Computed values

We ran HSE06 ΔSCF on an Al atom (bonded to 4 N at 1.89 to 1.91 Å; 3.9 Å from the defect's centre; 1.6 Å into the Al0.25Ga0.75N from the interface at the Ga face (0001) of GaN) at interstitial H (charge +1; 0.2 Å into the Al0.25Ga0.75N from the interface at the Ga face (0001) of GaN) in a stack of Al0.25Ga0.75N coherently grown on (0001)-oriented GaN (remark: atoms' shifts narrowly missed their lab check; one small model of the interface; the alloy is an ordered stand-in; the frozen core made Al's shifts 12% off in test molecules) and found that its shift in the aluminum 2p core-electron binding energy from its mean inside the pristine Al0.25Ga0.75N is 0.34 eV.
When the recoil ejection of Br from the surface of clean Cu(110) + 1.4 Br/nm² (momentum imparted along the outward normal to the topmost atom, Br, held to the surface by 2 Br-Cu bonds, 0.72 nm² surface cell at 0 K) is calculated with r2SCAN molecular dynamics (remark: not checked against measurements), the estimated outward kinetic energy of the ejected Br atom after a recoil of 3.864 eV is 0.15 eV and the estimated outward kinetic energy of the ejected Br atom after a recoil of 5.115 eV is 1.48 eV.
We ran LAK on r2SCAN geometries on an O atom (bonded to 1 Ga and 3 Zn at 1.86 to 2.04 Å) in Ga-Zn-O in the amorphous phase (Ga:Zn at. ratio 1:2) (pristine, quenched model 4) (remark: such values missed their lab check; a learned potential made the glass) and found that its C_Q (e²qQ/h) of ¹⁷O is 2.34 MHz.
We ran r2SCAN with semicore states on a Ga atom (bonded to 4 O at 1.81 to 1.92 Å) (the 3rd highest in coupling of 6 such) in Ga-Zn-O in the amorphous phase (Ga:Zn at. ratio 1:1) (pristine, quenched model 3) (remark: such values missed their lab check; a learned potential made the glass) and found that its C_Q(⁷¹Ga) is -13.6 MHz.
We ran DFT-r2SCAN on cleavage on the (110) plane of TiSi (Pnma) (FeB-type structure, axes b < c < a, cut between atomic planes 0.47 Å apart, with Ti outermost on both sides) and found that its unrelaxed separation energy at an opening displacement of 0.15 Å is 0.141 J/m^2, its unrelaxed separation energy at an opening displacement of 0.3 Å is 0.477 J/m^2, its unrelaxed separation energy at an opening displacement of 0.45 Å is 0.909 J/m^2, its unrelaxed separation energy at an opening displacement of 0.52 Å is 1.124 J/m^2, its unrelaxed separation energy at an opening displacement of 0.6 Å is 1.369 J/m^2 and its unrelaxed separation energy at an opening displacement of 0.8 Å is 1.943 J/m^2.
When the reaction CH3* + H* → CH4(g) (recombinative desorption) at facing atoms of two dimer rows (Si-CH3 and Ge-H) on otherwise pristine Si(001)(2×1) (simulation box cross-sectional area: 2.36 nm2) is calculated with RPBE//r2SCAN+rVV10 (remark: not checked against measurements; a bare dimer is flat rather than buckled in some state; a structure isn't fully relaxed; includes a rearrangement after desorption), the E_des of the gas-phase product is -0.94 eV.
We ran transition-state theory on r2SCAN+rVV10 on the etch step (*N)3Si(NH2) + HF(g) → (*N)3SiF + NH3(g) (HF replacing NH2, with a neighbouring group of the surface as the proton's relay) on NH2/NH-terminated a-Si3N4 (4.3 NH2 nm⁻², 4.3 NH nm⁻²) (initial d(Si-N) = 1.72, 1.75, 1.77, 1.77 Å at the reacting Si, 1.72 Å bond broken, cell area 1.16 nm²) (remark: this method missed its lab check on barriers; its edge-sharing tetrahedra may be unusually reactive; one patch of a glass that a learned potential made; one site of one small amorphous model; the surface is metastable, as it has a lower form) and found that its log₁₀[r(1 Torr, 250 °C)/s⁻¹] for reaction from the gas phase (r per free site) is -1.8, its log₁₀[r(1 Torr, 600 °C)/s⁻¹] for reaction from the gas phase (r per free site) is -0.4, its log10 of the rate constant in s⁻¹ for reaction from the adsorbed state at 25 °C is -10.3, its log10 of the rate constant in s⁻¹ for reaction from the adsorbed state at 250 °C is -0.7 and its log10 of the rate constant in s⁻¹ for reaction from the adsorbed state at 600 °C is 4.3.
When gaseous MgCp(iPr) (name: (cyclopentadienyl)(isopropyl)magnesium) is calculated with CCSD(T)//ωB97X-D3(BJ) (remark: not checked against measurements), the ionisation energy (vertical) is 8.08 eV and the adiabatic ionization energy (AIE) is 7.33 eV.